## amorphous InGaZnO4 generated with a cooling rate of 3 K/ps, Ga atom (neighbours O at 1.83, 1.84, 1.85 and 1.86 Å; nearest metal Zn at 2.90 Å), defect-free, melt-quenched sample 7
HSE06 ΔSCF on r2SCAN geometries results
remark: not checked against measurements; a learned potential made the glass
Ga 2p BE shift vs. mean Ga BE of the defect-free film: -0.34 eV

## ligand redistribution Rh(CH2CHCH2)(CO)2(g) + Zn(C2H5)2(g) → Rh(C2H5)(CO)2(g) + Zn(CH2CHCH2)(C2H5)(g)
ωB97M-V on a saddle from the learned potential OrbMol-v2 results
remark: not checked against measurements; DFT didn't confirm this saddle
E_el(TS) − ΣE_el(isolated reactants) for the singlet path: 12.6 kJ mol⁻¹

## ZrC (Fm-3m), slip by 1/2[1-10] on (111)
r2SCAN results
remark: not checked against measurements
unstable stacking fault energy γ_usf with relaxation only normal to the slip plane: 3285 mJ/m²
u_max/u_slip on the γ-line, with relaxation only perpendicular to the slip plane: 0.5
maximum restoring stress, relaxation along the plane normal only: 30.88 GPa

## second intermediate in the NH3-assisted hydrolysis of the Si–N bond of Si(NH2)2(OH)-NHSiH3 (silicon nitride cluster model) in aqueous solution, 3 further explicit waters, etchant at 1 mol/L, associative path; at this point: adduct
B3LYP-D4/C-PCM results
silicon–nitrogen separation along the bond to the leaving group: 1.743 Å

## fluorite-type CoSi2 (Fm-3m), Mn replacing Co
PBEsol results
remark: not checked against measurements
change in defect formation energy at -1.5% volumetric strain under hydrostatic deformation: 58 meV
change in defect formation energy at +1.5% volumetric strain under hydrostatic deformation: -58 meV
change in defect formation energy at -2% biaxial strain in the (001) plane: 32 meV
change in defect formation energy at +2% biaxial strain in the (001) plane: -79 meV
ΔE_f at -1% strain under uniaxial stress along [100]: 7 meV
ΔE_f at +1% strain under uniaxial stress along [100]: -12 meV

## Ge (Fd-3m), interstitial germanium atom at a 90° Shockley partial dislocation, Burgers vector 1/6⟨112⟩, line along ⟨110⟩, glide plane (111), core structure: glide set, with the double-period reconstruction, one defect per 16.1 Å of line
r2SCAN results
remark: not checked against measurements
(0/-1) transition level above the bulk valence band maximum for the defect at the dislocation core: 0.21 eV
(+2/0) transition level above the bulk valence band maximum for the defect in bulk material: 0.17 eV

## N_O in a-Ga2O3, at an O site with original Ga–O bond lengths of 1.86, 1.86 and 1.91 Å, E_F at the CBM, referenced to ½N2 and ½O2
DD-PBE0 results
remark: a learned potential made the glass; not checked against measurements, and a related check on crystals missed; one site in one model
formation energy in charge state -1: 2.65 eV

## gas-phase dissociative electron attachment e⁻ + MoCl5(SMe) → MoCl4(SMe)⁻ + Cl
PBE0-D3(BJ)//ωB97X-D3(BJ) results
remark: not checked against measurements
reaction threshold energy from thermochemistry at 0 K: -2.49 eV

## gas-phase reaction B(nPr)3 → BH(nPr)2 + propene
ωB97M-V results
remark: this method missed its lab check; the saddle lies below the separated products
one-step activation enthalpy at 298 K: 120.9 kJ mol⁻¹
one-step activation free energy at 298 K and 1 bar: 125 kJ mol⁻¹
one-step activation free energy at 500 K and 1 bar: 127 kJ mol⁻¹
one-step activation free energy at 700 K and 1 bar: 130 kJ mol⁻¹
ΔS‡ (298 K, 1 bar), one step: -14 J/(mol K)

## gaseous AlCl2(NCO)⁻, doublet, anion of: dichloro(isocyanato)aluminium
ωB97X-D3(BJ) results
zero-point energy: 0.439 eV
lowest harmonic vibrational frequency: 28 1/cm
highest harmonic vibrational frequency: 2352 1/cm

## non-crystalline SiCN hydrogenated to 39 at.% H (cell formula Si36N22C28H54), one CH4 molecule
transition-state theory on r2SCAN+rVV10 results
remark: not checked against measurements; the glass is a bond-switching model; uncertain by an order of magnitude or more; a real film may be far more permeable; in some cells one of the path's saddles is unconfirmed, so the barrier may be too low
decadic logarithm of the gas permeability coefficient in mol/(m s Pa), low-concentration limit, 25 °C, median of 5 model cells: -28.7
decadic logarithm of the gas permeability coefficient in mol/(m s Pa), low-concentration limit, 200 °C, median of 5 model cells: -23.7
decadic logarithm of the gas permeability coefficient in mol/(m s Pa), low-concentration limit, 400 °C, median of 5 model cells: -21.2

## monoclinic HfO2, Al replacing Hf next to an O vacancy defect, charge 0, spin 1/2, on the O site with 3 Hf at a mean 2.08 Å, about C1 symmetry, nucleus: Hf with 7 O at 2.05 to 2.25 Å, 3.38 Å from the atom with the most spin
DD-PBE0 on HSE06 geometries results
Voronoi spin population of the atom: 0.007 electrons